DFT results

Formula	System	Method	Remark	Core-level Al 2p3/2 binding-energy shift (relative to the substrate's own line) [eV]
amorphous Al2O3 with a surface fluorine density of 7.2 nm⁻²	surface Al atom (bonded to F and 3 O; 1.5 Å below the adsorbate-free surface's top heavy atom) beside reacted SiHCl3 (split into Cl2HSi (on O) and Cl (on Al)), adsorbed at an areal density of 0.90/nm²	HSE06 ΔSCF on r2SCAN+rVV10 geometries	its lab check passed, but had no case like this; one small patch, and a learned potential made the glass; the surface is metastable, as it has a lower form; other products may be lower	-0.18